{"compound": "PtV2Si2", "space_group": "P4/mbm", "method": "PBEsol+DMFT", "largest lasting magnetic moment of any d shell in the paramagnetic regime [Bohr magnetons]": 0.373, "max. instantaneous d moment [Bohr magnetons]": 1.950, "quasiparticle mass enhancement": 1.383}
{"compound": "Sr2Fe2OS2Br2", "space_group": "I4/mmm", "method": "PBEsol+DMFT", "largest lasting magnetic moment of any d shell in the paramagnetic regime [Bohr magnetons]": 3.846, "max. instantaneous d moment [Bohr magnetons]": 3.868}
{"compound": "WC-type niobium nitride", "system": "-1% biaxial strain in the (10-10) plane", "method": "PBEsol+DMFT", "largest lasting magnetic moment of any d shell in the paramagnetic regime [Bohr magnetons]": 0.059, "max. instantaneous d moment [Bohr magnetons]": 1.565, "quasiparticle mass enhancement": 1.068}
{"compound": "LaNi2PC", "space_group": "Cmcm", "method": "PBEsol+DMFT", "largest lasting magnetic moment of any d shell in the paramagnetic regime [Bohr magnetons]": 0.075, "max. instantaneous d moment [Bohr magnetons]": 1.065, "quasiparticle mass enhancement": 1.203}
{"compound": "NiGe2 (nickel digermanide)", "space_group": "Fm-3m", "method": "PBEsol+DMFT", "largest lasting magnetic moment of any d shell in the paramagnetic regime [Bohr magnetons]": 0.042, "max. instantaneous d moment [Bohr magnetons]": 0.985, "quasiparticle mass enhancement": 1.103}
{"compound": "VSnO4", "space_group": "Cmmm", "method": "PBEsol+DMFT", "largest lasting magnetic moment of any d shell in the paramagnetic regime [Bohr magnetons]": 1.004, "max. instantaneous d moment [Bohr magnetons]": 1.534}
{"compound": "In1 Mg1 N2 V4", "space_group": "P-6m2", "method": "PBEsol+DMFT", "largest lasting magnetic moment of any d shell in the paramagnetic regime [Bohr magnetons]": 0.335, "max. instantaneous d moment [Bohr magnetons]": 1.908, "quasiparticle mass enhancement": 1.380}
{"compound": "Pd1 Pt3", "space_group": "I4/mmm", "method": "PBEsol+DMFT", "largest lasting magnetic moment of any d shell in the paramagnetic regime [Bohr magnetons]": 0.079, "max. instantaneous d moment [Bohr magnetons]": 0.788, "quasiparticle mass enhancement": 1.027}